Calculated properties

MgCd3S2Se2 (space group R3m), (11-20) surface, 8.4 Å film by r²SCAN+D3(BJ)-ATM → E_vac − E_CBM 3.96 eV
Ba2Ga3Mg6 (space group P31m), tin substitutional on gallium (Sn_Ga), 1 in 9 by r2SCAN → cell parameter a 8.689 angstrom, c-axis lattice parameter 4.675 angstrom, average distance from the dopant site to its 5 nearest neighbors 2.946 angstrom, per-atom volume change ΔV/V0 0.895 %
Ga5In2P3Sb4 (space group Cm), nitrogen substitutional on phosphorus (N_P) (next to 4 In), 1 in 9 by PBEsol (remark: doubtful: it includes the strain energy of another functional's geometry) → energy of substitution 1.18 eV
TaNb3As4Se4 (space group C2) by PBEsol → formation energy per atom -0.64 eV per atom
MoRu3V2 (space group P4/mmm), (101) face, 11.1 Å film by SOGGA → mean density of states in a window of roughly ±0.2 eV centred on EF 0.791 states/eV per atom, spin polarisation near the Fermi level 13.55 %, largest local spin magnetic moment μ_spin 1.304 μB
Al2Cu3Pt2 (space group R3m) by HSE06 (remark: doubtful: it includes the strain energy of another functional's geometry) → formation energy per atom -0.28 eV per atom
HfSnPtSe6, neutral Hf-on-Sn antisite in a sheet, 36-atom cell, from the pure elements by SevenNet-l3i5 (machine-learned potential) → formation energy E_f -2.84 eV
S6Se2Sn3Ta, neutral tin vacancy defect (Vac_Sn) (next to 6 S) in a sheet, 36-atom cell by HSE06 (remark: doubtful) → work function φ 6.61 eV
BiGaIr2Nb2 (space group Fdd2), iron substitutional on iridium (Fe_Ir), 1 in 8 by LDA (remark: doubtful: the moment doesn't fit the electron count, so bands are partly filled on this k-mesh) → total magnetization of the cell 0.549 μB, largest local spin magnetic moment μ_spin 0.396 μB
AgAuS2 (space group P2_1/c) by HSE06 (remark: doubtful: the k-points may have missed a band edge, or a crossing of bands) → calculated largest spacing between adjacent energy levels near the Fermi level 1.194 eV, calculated energy separation between the highest filled and lowest empty states 1.194 eV
HRu (space group Fm-3m), (110) face, 11.2 Å film by r2SCAN → vertical distance between the film's topmost and bottommost nuclei 9.858 angstrom, minimum atomic pair distance r_min 1.894 angstrom
β-MoO4Zn, mercury substitutional on zinc (Hg_Zn), 1 in 4 by PBE0-1/3 (remark: doubtful: it relaxed to a cell whose proportions differ from the given one's by over 8%) → calculated largest spacing between adjacent energy levels near the Fermi level 4.886 eV, calculated energy separation between the highest filled and lowest empty states 4.886 eV [measured: undoped MoO4Zn (wolframite, P2/c): band gap = 3.22 eV]
BaZnAl2 (space group R-3m), (11-20) surface, 6.5 Å film by r²SCAN+D3(BJ)-ATM → work function φ 3.14 eV
IrPt2, (10-10) thin film, about 12 Å thick ({211} on the underlying cubic axes), with Pd for the outermost Pt by r2SCAN → mean density of states in a window of roughly ±0.2 eV centred on EF 1.418 states/eV per atom
Mg2FeRh4Ge (space group P4/mmm), neutral Fe-on-Mg antisite (site 2 of 2), 32-atom cell, from the pure elements by r2SCAN → formation energy E_f 0.63 eV
ordered InP0.5Sb0.5 (space group P-3m1), (10-10) face, 3.4 Å film by HISS (remark: doubtful) → mean density of states in a window of roughly ±0.2 eV centred on EF 0.228 states/eV per atom
Cu3Au-type Ir3Ti, indium substitutional on titanium (In_Ti), 1 in 8 by PBEsol → energy of substitution 3.33 eV
CaGeZn (space group P-62m) by HSE06 (remark: doubtful: it includes the strain energy of another functional's geometry) → formation energy per atom -0.51 eV per atom
MgPb6S7 (space group P-1), neutral S vacancy (site 2 of 4), 28-atom cell by DD-RSH-CAM → calculated largest spacing between adjacent energy levels near the Fermi level 0.899 eV, calculated energy separation between the highest filled and lowest empty states 0.899 eV
AlNbO4 (space group P2/c), (001) face, 4.9 Å film by r2SCAN → E_surf 1.35 J/m2
MoNi5 (space group Cmmm) by SCAN+rVV10 (remark: doubtful: it includes the strain energy of another functional's geometry) → formation energy per atom 0.02 eV per atom
Au13Cu3 (space group Amm2) by r2SCAN → cell parameter a 8.002 angstrom, b-axis length 7.941 angstrom, c-axis lattice parameter 8.332 angstrom
GaAlP2 (space group P3m1), neutral P vacancy (site 7 of 8), 48-atom cell, from the pure elements by r2SCAN → formation energy E_f 4.52 eV
MoN3Ta2 (space group P-62m), (10-11) face, 9.7 Å film by HSE06 → calculated bandgap energy 0.00 eV
Ga3Y (space group Pm-3m), (111) face, 7.3 Å film by WC → mean density of states in a window of roughly ±0.2 eV centred on EF 0.611 states/eV per atom
CSb2Sc2Y2 (space group I4/mmm), germanium substitutional on antimony (Ge_Sb), 1 in 10 by HSE06 → mean density of states in a window of roughly ±0.4 eV centred on EF 0.604 states/eV per atom
GaPPt5 (space group P4/mmm), silver substitutional on gallium (Ag_Ga), 1 in 4 by r²SCAN+SOC → mean density of states in a window of roughly ±0.4 eV centred on EF 0.333 states/eV per atom
Ca2SrZn9 (space group C2/m) by HSE06 → mean density of states in a window of roughly ±0.4 eV centred on EF 0.366 states/eV per atom
Cu2Bi5O12 (space group C2/m), neutral O vacancy (next to 1 Bi and 2 Cu), 38-atom cell by PBEsol → mean density of states in a window of roughly ±0.4 eV centred on EF 0.318 states/eV per atom, spin polarisation near the Fermi level -7.21 %, total magnetization of the cell 3.792 μB, largest local spin magnetic moment μ_spin 0.794 μB
O4Sn3 (space group P2_1/c), bromine substitutional on oxygen (Br_O) (site 1 of 2), 1 in 16 by LDA (remark: doubtful: it includes the strain energy of another functional's geometry) → energy of substitution 4.12 eV
GeLaPtSi (space group Amm2) by PBEsol → atomic volume 19.9 Å^3/atom
TiZn6 (space group R-3m) by LDA → mean density of states in a window of roughly ±0.2 eV centred on EF 0.462 states/eV per atom